DFT results

Au2O10Se3 (Cmc2_1), sulfur atom occupying an oxygen lattice site, site 8b at 0.08 0.04 0.18 by r2SCAN+rVV10 with HSE06 band edges -> unpaired electron count at charge +1 1, unpaired electron count at charge 0 0.00
IrAs3 (Im-3), As vacancy by r2SCAN with HSE06 band edges (remark: further charges may be stable) -> unpaired electron count at charge -1 2, unpaired electron count at charge -2 1
HfO4Sn (Cmmm), niobium atom occupying a hafnium lattice site by r2SCAN with HSE06 band edges (remark: further charges may be stable) -> unpaired electron count at charge +1 0.00, unpaired electron count at charge 0 1
Ca2P2Sr (P-3m1), lithium atom occupying a calcium lattice site by r2SCAN+rVV10 with HSE06 band edges -> unpaired electron count at charge +3 0.00, unpaired electron count at charge 0 1, unpaired electron count at charge -1 0.00
Ba2OSe (Pmn2_1), nitrogen atom occupying a selenium lattice site by r2SCAN+rVV10 with HSE06 band edges -> unpaired electron count at charge +1 2, unpaired electron count at charge 0 1, unpaired electron count at charge -1 0.00
O6Si2Ti (C2/c), phosphorus atom occupying a silicon lattice site by r2SCAN with HSE06 band edges -> unpaired electron count at charge +1 0.00, unpaired electron count at charge 0 1
half-Heusler PdSbY, oxygen atom occupying an antimony lattice site by r2SCAN with HSE06 band edges -> unpaired electron count at charge 0 1, unpaired electron count at charge -1 0.00
beta-O4SiSr2, vacant strontium site, site 4e at 0.31 0.16 0.08 by r2SCAN with HSE06 band edges (remark: further charges may be stable) -> unpaired electron count at charge 0 0.00, unpaired electron count at charge -1 1, unpaired electron count at charge -2 0.00
AgAlCdTe3 (Cm), vacant tellurium site, site 2a at 0.5 0 0.26 by r2SCAN+rVV10 with HSE06 band edges -> unpaired electron count at charge 0 0.00, unpaired electron count at charge -1 1, unpaired electron count at charge -2 0.00
Ga2InTe3 (C2/m), nitrogen atom occupying a tellurium lattice site, site 4i at 0.15 0 0.05 by r2SCAN+rVV10 with HSE06 band edges -> unpaired electron count at charge +1 0.00, unpaired electron count at charge 0 1, unpaired electron count at charge -1 0.00
BeCN2 (I-42d), lithium interstitial by r2SCAN with HSE06 band edges -> unpaired electron count at charge +1 0.00, unpaired electron count at charge 0 1
Ca5ZnO6 (C2/m), Cl on O's site, site 8j at 0.24 0.34 0.75 by r2SCAN with HSE06 band edges (remark: further charges may be stable) -> unpaired electron count at charge +1 0.00, unpaired electron count at charge 0 1